According to HSE06-D3(BJ)//r2SCAN+rVV10, the reaction O-AlMe2* + Me2NNH2 → O-AlMe(NHNMe2)* + CH4 (co-reactant's ligand exchange; following O-H* + AlMe3 → O-AlMe2* + CH4; the grafted Al is bonded to one O and one OH of the surface) on α-cristobalite SiO2(101) with 4.9 single silanols per nm² (1.63 nm² cell) (remark: not checked against measurements; includes a rearrangement of the surface) has an adsorption energy before reaction (negative if bound) of -1.21 eV.
According to RPBE//rev-vdW-DF2, MoF5 adsorbed on Si-terminated tetragonal MoSi2(112) precovered with 6.5 CH3 per nm² (1.24 nm² cell) (remark: the same calculation in rev-vdW-DF2 missed its lab check on clean surfaces; the surface itself rearranges; the layer rearranges into a higher form than its reference, and a lower one may exist; the layer has a lower arrangement that the search missed; may include a further rebuilding of the surface) has an adsorption energy (negative if bound) of 1.09 eV and a change in adsorption energy from the clean surface (positive if weaker) of 2.82 eV.
At the transition-state theory on ωB97M-V//r2SCAN+rVV10 level, the ligand transfer F* + SiBr4 → Br* + SiFBr3, which hands Br to a top Li atom (originally bonded to 5 F) on LiF(100) surface (1.18 nm^2 surface supercell) (remark: r2SCAN+rVV10 missed its lab check on barriers; the saddle may be that of another motion) shows a log10 of the rate of crossing the barrier in s⁻¹ (from the gas at 1 Torr, per free site, 150 °C) of -6.0, a log10 of the rate of crossing the barrier in s⁻¹ (from the gas at 1 Torr, per free site, 250 °C) of -4.7, a log10 of the rate of crossing the barrier in s⁻¹ (from the gas at 1 Torr, per free site, 350 °C) of -3.9, a log10 of the rate constant of crossing the barrier in s⁻¹ (from the adsorbed state, 150 °C) of 1.2, a log10 of the rate constant of crossing the barrier in s⁻¹ (from the adsorbed state, 250 °C) of 3.3 and a log10 of the rate constant of crossing the barrier in s⁻¹ (from the adsorbed state, 350 °C) of 4.8.
According to r2SCAN on HSE06 geometries, a nearest-neighbor Ca_Ga–H_i pair in GaN (charge +1, spin 1/2, about C1 symmetry, nucleus: N with 3 Ga at 1.96 to 1.98 Å and 1 Ca at 2.28 Å, with the most spin) has a quadrupole coupling eQVzz/h of ¹⁴N of 1.88 MHz and a net spin on the atom (in its Voronoi cell) of 0.531 electrons.
At the DFT-LDA level, (Zn, Ta) co-doped rutile TiO2 with 1 Zn and 2 Ta on Ti sites in 16 formula units (lowest-energy arrangement identified, zero stress, space group Cm (No. 8), axes of the ideal rutile cell with a ≤ b) (remark: the same calculation in PBEsol on the r2SCAN+rVV10 structure missed its lab check; the rutile cell can't hold a distortion that may lower it) shows an optical permittivity along a of 6.98, an optical permittivity along b of 6.98 and an optical permittivity along c of 8.16.
At the DD-PBE0 on HSE06 geometries level, a Mo_Sn center in cassiterite (SnO2) (charge +1, spin 1/2, about D2h symmetry, nucleus: Sn with 6 O at 2.05 to 2.10 Å, 3.21 Å from the atom with the most spin, mean of 2 alike) shows a net spin on the atom (in its Voronoi cell) of 0.018 electrons.
At the r2SCAN on PBEsol geometries level, Ru randomly substituted for Zr in ZrN [Fm-3m] (2.9 defects per 100 lattice sites, i.e. 6% of the Zr sublattice) shows a density of states at the Fermi level of 0.31 states/(eV atom).
At the r2SCAN with a full core hole level, an O atom (neighbours Zn at 1.94 Å (which has 4 O), Zn at 2.05 Å (4 O), In at 2.07 Å (5 O), Zn at 2.13 Å (4 O); 1.94 Å from the defect) at an O vacancy (charge +2; the missing O was bonded to 1 In, 1 Ga and 1 Zn; nearest metals Zn at 1.9 Å, In at 2.2 Å, Zn at 2.5 Å, Ga at 3.1 Å and Zn at 3.4 Å) in amorphous InGaZnO4 (cooled at 270 K/ps) (1 eV broadening, energy scale calibrated to ZnO's measured peak) (remark: such values missed their lab check; a learned potential made the glass; includes a lasting rearrangement of the glass) shows an onset of the O K-edge absorption (where the cross-section reaches 0.25 Mb) of 531.61 eV, a centroid of the O K-edge absorption (over 528 to 548 eV) of 538.67 eV, a peak energy of the O K-edge absorption (1st of 4 peaks) of 533.7 eV, a peak energy of the O K-edge absorption (2nd of 4 peaks) of 539.3 eV, a peak energy of the O K-edge absorption (3rd of 4 peaks) of 542.8 eV and a peak energy of the O K-edge absorption (4th of 4 peaks) of 545.4 eV.